## Ni21Ga2B6 (Fm-3m)
r2SCAN meta-GGA results
electronic density of states at the Fermi level N(EF): 0.53 per eV per atom

## SrIrAgGe (P4/nmm)
r2SCAN meta-GGA results
bare Drude plasma energy: 4.13 eV
lowest principal unscreened plasma frequency: 3.01 eV
energy of the lowest-lying plasmon: 12.51 eV
−Re(ε)/Im(ε) at a wavelength of 633 nm: 0.31
absorptance averaged over the solar spectrum in the opaque limit: 50 %
daylight transmittance of a 10 nm film: 39 %